Compound	Case	Method	Remark	Result
C₂H₆ adsorbate on non-crystalline HfO₂ with an areal density of 6.7 OH groups per nm²	coverage 0.84 per nm², intact	r²SCAN+rVV10	one small patch, and a learned potential made the glass	surface preparation energy (distortion to the adsorption geometry) 0.00 eV; deformation energy of the adsorbate 0.00 eV; interaction energy of the strained adsorbate and surface in the distortion/interaction analysis -0.46 eV; dispersion component of the adsorption energy from the nonlocal correlation functional -0.27 eV
HfCl4 adsorbed on hydroxylated MgO(111), with 13.1 bridging OH per nm²	coverage 1.09 per nm², intact	r²SCAN+rVV10	-	surface preparation energy (distortion to the adsorption geometry) 1.62 eV; deformation energy of the adsorbate 3.65 eV; interaction energy of the strained adsorbate and surface in the distortion/interaction analysis -7.86 eV; dispersion component of the adsorption energy from the nonlocal correlation functional -0.56 eV; change in zero-point energy upon adsorption 0.03 eV; maximum harmonic frequency of the adsorbate 300 1/cm
1,3-dimethylimidazol-2-ylidene adsorbed on diamond(100)-(2×1), with one H on each dimer atom	coverage 0.99 per nm², intact	r²SCAN+rVV10	-	surface preparation energy (distortion to the adsorption geometry) 0.00 eV; deformation energy of the adsorbate 0.00 eV; interaction energy of the strained adsorbate and surface in the distortion/interaction analysis -0.52 eV; dispersion component of the adsorption energy from the nonlocal correlation functional -0.39 eV
SiHCl₃/W(110), clean surface	coverage 0.88 per nm², intact	r²SCAN+rVV10	at best metastable, as a reacted form is lower in r2SCAN+rVV10	surface preparation energy (distortion to the adsorption geometry) 0.07 eV; deformation energy of the adsorbate 0.01 eV; interaction energy of the strained adsorbate and surface in the distortion/interaction analysis -0.78 eV; dispersion component of the adsorption energy from the nonlocal correlation functional -0.53 eV; change in zero-point energy upon adsorption 0.01 eV; maximum harmonic frequency of the adsorbate 2286 1/cm
N₂O adsorbed on a bare NiAl(110) slab	coverage 1.08 per nm², intact	r²SCAN+rVV10	at best metastable, as a reacted form is lower in r2SCAN+rVV10	surface preparation energy (distortion to the adsorption geometry) 0.47 eV; deformation energy of the adsorbate 4.28 eV; interaction energy of the strained adsorbate and surface in the distortion/interaction analysis -6.12 eV; dispersion component of the adsorption energy from the nonlocal correlation functional -0.24 eV; change in zero-point energy upon adsorption 0.00 eV; maximum harmonic frequency of the adsorbate 1214 1/cm
H₂S adsorbate on non-crystalline Al₂O₃ with an areal density of 7.2 OH groups per nm²	coverage 0.90 per nm², intact	r²SCAN+rVV10	one small patch, and a learned potential made the glass; the surface is metastable, as it has a lower form	surface preparation energy (distortion to the adsorption geometry) 0.05 eV; deformation energy of the adsorbate 0.02 eV; interaction energy of the strained adsorbate and surface in the distortion/interaction analysis -0.69 eV; dispersion component of the adsorption energy from the nonlocal correlation functional -0.12 eV; change in zero-point energy upon adsorption 0.07 eV; maximum harmonic frequency of the adsorbate 2522 1/cm
NH adsorbed on TiN(111), with a full layer of NH in the places of the next N	coverage 1.08 per nm², intact	r²SCAN+rVV10	an idealized termination; a bond of the surface opens	surface preparation energy (distortion to the adsorption geometry) 3.13 eV; deformation energy of the adsorbate 0.02 eV; interaction energy of the strained adsorbate and surface in the distortion/interaction analysis -5.98 eV; dispersion component of the adsorption energy from the nonlocal correlation functional 0.02 eV; change in zero-point energy upon adsorption 0.14 eV; maximum harmonic frequency of the adsorbate 3583 1/cm
MgCp2 adsorbed on bare NiSi(010), in the setting Pnma, whose b is the shortest axis	coverage 0.89 per nm², intact	r²SCAN+rVV10	partly dissociated, with a bond stretched by over 18%; the thin slab distorts; the surface is metastable, as it has a lower form; at best metastable, as a reacted form is lower in r2SCAN+rVV10	surface preparation energy (distortion to the adsorption geometry) 0.19 eV; deformation energy of the adsorbate 2.90 eV; interaction energy of the strained adsorbate and surface in the distortion/interaction analysis -4.77 eV; dispersion component of the adsorption energy from the nonlocal correlation functional -0.74 eV
HfF4 adsorbed on Si0.5Ge0.5(100)-(2×1), with one H on each dimer atom	coverage 0.82 per nm², intact	r²SCAN+rVV10	one random arrangement of the alloy	surface preparation energy (distortion to the adsorption geometry) 0.02 eV; deformation energy of the adsorbate 0.08 eV; interaction energy of the strained adsorbate and surface in the distortion/interaction analysis -0.72 eV; dispersion component of the adsorption energy from the nonlocal correlation functional -0.26 eV; change in zero-point energy upon adsorption 0.01 eV; maximum harmonic frequency of the adsorbate 663 1/cm
pyridine adsorbed on hydroxylated anatase TiO2(001), with 4.7 terminal OH per nm²	coverage 0.78 per nm², intact	r²SCAN+rVV10	the real surface's reconstruction is left out	surface preparation energy (distortion to the adsorption geometry) 0.53 eV; deformation energy of the adsorbate 0.02 eV; interaction energy of the strained adsorbate and surface in the distortion/interaction analysis -1.58 eV; dispersion component of the adsorption energy from the nonlocal correlation functional -0.34 eV
GeCl₄ on Si(100)-(2×1) bearing an OH–H pair on every dimer in the same-side (non-alternating) arrangement along the row	coverage 0.85 per nm², intact	r²SCAN+rVV10	the clean slab may have lower forms; at best metastable, as a reacted form is lower in r2SCAN+rVV10	surface preparation energy (distortion to the adsorption geometry) 0.01 eV; deformation energy of the adsorbate 0.01 eV; interaction energy of the strained adsorbate and surface in the distortion/interaction analysis -0.41 eV; dispersion component of the adsorption energy from the nonlocal correlation functional -0.25 eV; change in zero-point energy upon adsorption 0.01 eV; maximum harmonic frequency of the adsorbate 455 1/cm
CO on the Ru(0001) surface covered by one monolayer of H occupying fcc threefold hollows	coverage 0.99 per nm², intact	r²SCAN+rVV10	-	surface preparation energy (distortion to the adsorption geometry) 0.98 eV; deformation energy of the adsorbate 0.03 eV; interaction energy of the strained adsorbate and surface in the distortion/interaction analysis -1.91 eV; dispersion component of the adsorption energy from the nonlocal correlation functional -0.12 eV; change in zero-point energy upon adsorption 0.09 eV; maximum harmonic frequency of the adsorbate 2046 1/cm
MgCp2 adsorbed on bare bixbyite In2O3(111)	coverage 0.56 per nm², intact	r²SCAN+rVV10	partly dissociated, with a bond stretched by over 18%	surface preparation energy (distortion to the adsorption geometry) 0.53 eV; deformation energy of the adsorbate 1.79 eV; interaction energy of the strained adsorbate and surface in the distortion/interaction analysis -4.30 eV; dispersion component of the adsorption energy from the nonlocal correlation functional -0.59 eV
ethylene glycol adsorbed on bare Cu(111)	coverage 1.14 per nm², intact	r²SCAN+rVV10	-	surface preparation energy (distortion to the adsorption geometry) 0.05 eV; deformation energy of the adsorbate 0.07 eV; interaction energy of the strained adsorbate and surface in the distortion/interaction analysis -0.92 eV; dispersion component of the adsorption energy from the nonlocal correlation functional -0.33 eV
ClF3 adsorbed on bare monoclinic ZrO2(-111)	coverage 0.75 per nm², intact	r²SCAN+rVV10	at best metastable, as a reacted form is lower in r2SCAN+rVV10	surface preparation energy (distortion to the adsorption geometry) 0.54 eV; deformation energy of the adsorbate 0.75 eV; interaction energy of the strained adsorbate and surface in the distortion/interaction analysis -3.15 eV; dispersion component of the adsorption energy from the nonlocal correlation functional -0.27 eV; change in zero-point energy upon adsorption 0.02 eV; maximum harmonic frequency of the adsorbate 598 1/cm
benzotriazole adsorbed on bare CoSi2(111), ending in a Si-Co-Si trilayer	coverage 0.91 per nm², intact	r²SCAN+rVV10	-	surface preparation energy (distortion to the adsorption geometry) 0.39 eV; deformation energy of the adsorbate 0.11 eV; interaction energy of the strained adsorbate and surface in the distortion/interaction analysis -2.03 eV; dispersion component of the adsorption energy from the nonlocal correlation functional -0.42 eV
ZnEt2 adsorbed on bare α-MoO3(010)	coverage 0.77 per nm², intact	r²SCAN+rVV10	the program warned about an electronic state; the gap nearly closes, so it's sensitive to the cell and method; at best metastable, as a reacted form is lower in r2SCAN+rVV10	surface preparation energy (distortion to the adsorption geometry) 0.55 eV; deformation energy of the adsorbate 1.33 eV; interaction energy of the strained adsorbate and surface in the distortion/interaction analysis -2.84 eV; dispersion component of the adsorption energy from the nonlocal correlation functional -0.35 eV
pyrrole adsorbed on amorphous SiO2 with 4.1 F per nm²	coverage 0.69 per nm², intact	r²SCAN+rVV10	one small patch, and a learned potential made the glass; the surface is metastable, as it has a lower form	surface preparation energy (distortion to the adsorption geometry) 0.04 eV; deformation energy of the adsorbate 0.01 eV; interaction energy of the strained adsorbate and surface in the distortion/interaction analysis -0.55 eV; dispersion component of the adsorption energy from the nonlocal correlation functional -0.29 eV
OH adsorbed on amorphous Si2N2O with 1.7 NH2, 3.4 OH and 3.4 NH per nm²	coverage 0.85 per nm², intact	r²SCAN+rVV10	one small patch, and a learned potential made the glass; the surface is metastable, as it has a lower form; a bond of the surface opens	surface preparation energy (distortion to the adsorption geometry) 4.26 eV; deformation energy of the adsorbate 0.00 eV; interaction energy of the strained adsorbate and surface in the distortion/interaction analysis -6.75 eV; dispersion component of the adsorption energy from the nonlocal correlation functional -0.11 eV; change in zero-point energy upon adsorption 0.17 eV; maximum harmonic frequency of the adsorbate 3642 1/cm
SiH₂Cl₂ on bare C54-phase TiSi₂(001)	coverage 0.64 per nm², intact	r²SCAN+rVV10	the thin slab distorts; the surface is metastable, as it has a lower form; at best metastable, as a reacted form is lower in r2SCAN+rVV10	surface preparation energy (distortion to the adsorption geometry) 0.45 eV; deformation energy of the adsorbate 2.03 eV; interaction energy of the strained adsorbate and surface in the distortion/interaction analysis -3.78 eV; dispersion component of the adsorption energy from the nonlocal correlation functional -0.34 eV; change in zero-point energy upon adsorption -0.06 eV; maximum harmonic frequency of the adsorbate 1416 1/cm
BuNH2 adsorbed on bare Cu2O(111)	coverage 0.81 per nm², intact	r²SCAN+rVV10	-	surface preparation energy (distortion to the adsorption geometry) 0.42 eV; deformation energy of the adsorbate 0.04 eV; interaction energy of the strained adsorbate and surface in the distortion/interaction analysis -2.53 eV; dispersion component of the adsorption energy from the nonlocal correlation functional -0.41 eV
B₂H₆ adsorbed on monolayer MoS₂ (freestanding)	coverage 0.72 per nm², intact	r²SCAN+rVV10	-	surface preparation energy (distortion to the adsorption geometry) 0.00 eV; deformation energy of the adsorbate 0.00 eV; interaction energy of the strained adsorbate and surface in the distortion/interaction analysis -0.21 eV; dispersion component of the adsorption energy from the nonlocal correlation functional -0.16 eV
chlorotrimethylsilane molecule adsorbed on the clean (110) face of In₀.₅Ga₀.₅As	coverage 0.69 per nm², intact	r²SCAN+rVV10	the alloy is an ordered stand-in	surface preparation energy (distortion to the adsorption geometry) 0.03 eV; deformation energy of the adsorbate 0.05 eV; interaction energy of the strained adsorbate and surface in the distortion/interaction analysis -0.75 eV; dispersion component of the adsorption energy from the nonlocal correlation functional -0.33 eV
SiH(NMe2)3 adsorbed on β-Si3N4(0001) with 6.0 NH2 and 6.0 NH per nm²	coverage 0.67 per nm², intact	r²SCAN+rVV10	-	surface preparation energy (distortion to the adsorption geometry) 0.02 eV; deformation energy of the adsorbate 0.20 eV; interaction energy of the strained adsorbate and surface in the distortion/interaction analysis -0.93 eV; dispersion component of the adsorption energy from the nonlocal correlation functional -0.52 eV